compound & space group & system & method & DOS near E$_{F}$ (about ±0.4 eV) [states/eV per atom] \\
\hline
Hf$_{4}$C$_{2}$SiGe & No. 187 & neutral missing Si atom, 32 atoms per supercell & r²SCAN & 0.367 \\
Ca$_{4}$PdAu$_{2}$Ag & No. 166 & neutral missing Ag atom, 32 atoms per supercell & r²SCAN+D3(BJ)+SOC & 0.547 \\